DFT results

We ran r2SCAN+rVV10//rev-vdW-DF2 on cyclo[C(CH(CH2)2)CHCC(CH3)(O)CHCH]_ad + O_ad → cyclo[C(CH(CH2)2)CCHC(CH3)(O)CCH]_ad + OH_ad on the (10-15) surface of Ru (remark: not checked against measurements) and found that its reaction energy (each species adsorbed separately) is 0.42 eV. We ran optB88-vdW//rev-vdW-DF2 on the reaction TiF4* + Si* → TiF3* + SiF* on Si-terminated C54-TiSi2(111) (remark: this method puts whole depositions too far uphill; the surface itself rearranges) and found that its reaction energy (each species adsorbed separately) is -0.21 eV. When the reaction Ir(C2H4)2(acac)* → Ir(C2H4)2* + acac* on Ir(111) (acac: acetylacetonate) is calculated with optB88-vdW//rev-vdW-DF2 (remark: this method puts whole depositions too far uphill), the reaction energy (each species adsorbed separately) is -0.42 eV. We ran rev-vdW-DF2 on the loss of one H atom from adsorbed AlH(CH3)F to the Al/Ir-terminated IrAl(110) surface, leaving Al(CH3)F* and H* (remark: this method puts whole depositions too far uphill; a bond is so stretched that an adsorbate may be little more than its pieces) and found that its reaction energy (each species adsorbed separately) is 0.06 eV.